DFT results

* Ta-Mo compound Ta2Mo3 in #123, niobium-for-molybdenum substitution (Nb_Mo) (site 2 of 4), 8.33% Nb doping: HSE density of states within about 0.4 eV of the Fermi level 0.573 states/eV per atom
* TiNb3B4 in Pmm2: r²SCAN+SOC density of states within about 0.4 eV of the Fermi level 0.272 states/eV per atom
* PdZrSb2 (palladium zirconium antimonide) in #129, (100) facet, thickness t = 6.3 Å: GGA-PBEsol (remark: doubtful) density of states within about 0.2 eV of the Fermi level 0.547 states/eV per atom
* Ta5Te2 (tantalum telluride) in #139: rVV10 bulk modulus 68 GPa
* Ir2In3 in P-3m1, (0001) surface, 11.0 Å film: DFT-LDA surface energy 1.33 J/m²
* Si2GeO6 in #5: rigid-ion Morse (force field) bulk modulus 28 GPa
* TiRhAs (titanium rhodium arsenide) in #216, (110) facet, thickness t = 6.2 Å: N12-SX theoretical smallest direct gap 0.342 eV
* CdHg4STe4 (100) in #44, thickness t = 4.5 Å: HSE theoretical smallest direct gap 2.128 eV
* ordered Hf0.4Zr0.6N (001) in #139, thickness t = 11.3 Å: r²SCAN+SOC density of states within about 0.2 eV of the Fermi level 0.325 states/eV per atom
* Pt-Pd compound PtPd5 in #12, (010) facet, thickness t = 4.1 Å: GGA-PBEsol work function 4.82 eV
* TiZrSeTe3 in #1: r²SCAN+D3(BJ) lattice constant a 3.824 Å, lattice constant b 6.642 Å, lattice constant c 7.570 Å, density 5.997 g/cm³, mean distance to the nearest neighbour 2.692 Å, mean distance from Ti to its 6 nearest neighbours 2.752 Å
* Mg3SSe2 (001) in #71, thickness t = 11.4 Å: r²SCAN+D4 surface energy 0.86 J/m²
* Sc-Pt-Zn compound ScPt2Zn in #119, (100) facet, thickness t = 7.6 Å: HSEsol density of states within about 0.2 eV of the Fermi level 0.381 states/eV per atom
* BaMgO2 (barium magnesium oxide) in #62, (010) facet, thickness t = 5.2 Å: GGA-PBEsol mean distance to the nearest neighbour 2.036 Å, distance between the film's outermost nuclei 3.586 Å, shortest distance between two atoms 1.832 Å
* Mg-Mn-Zn compound MgMnZn6 in #38, (010) facet, thickness t = 8.3 Å: PBEsol+DMFT theoretical band gap 0.00 eV
* Ta2VO6 in P-31m, (11-20) surface, 5.2 Å film: GGA-PBEsol largest spin moment on one atom 1.446 μB
* Cs2AuMnBr6 (cesium gold manganese bromide) in #139, (100) facet, thickness t = 7.7 Å: GGA-PBEsol net magnetic moment 0.40 μB per atom
* Hf4AlP (hafnium aluminum phosphide) in #97, (100) facet, thickness t = 9.8 Å: DFT-LDA theoretical band gap 0.00 eV
* CdGePAs in C2, Al substituting for Ge, 1 in 10: r²SCAN+D3(BJ)-ATM (remark: doubtful) substitution energy -0.49 eV
* ordered Sc0.75Al0.25N in #47, lead-for-scandium substitution (Pb_Sc) (site 2 of 2), site fraction 1/12: r²SCAN lattice constant a 3.114 Å, lattice constant b 4.464 Å, lattice constant c 6.236 Å, mean distance from the doped site to its 6 nearest neighbours 2.263 Å, change in volume per atom 1.501 %
* Y-Ag-Mg compound Y2Ag2Mg3 in #12: DFT-LDA (remark: doubtful: it includes the strain energy of another functional's geometry) formation energy -0.25 eV per atom
* Lu-Pb compound LuPb2 in #139, (100) facet, thickness t = 7.7 Å: r²SCAN surface energy 0.82 J/m²
* V-Pd-Cu compound VPd2Cu, slab cut parallel to the (110) plane, thickness ~8 Å, Li replacing the outermost Cu atoms: r²SCAN density of states within about 0.2 eV of the Fermi level 0.925 states/eV per atom
* CoRhPtAl4 in C2/m: DFT-LDA (remark: doubtful: it includes the strain energy of another functional's geometry) formation energy -0.81 eV per atom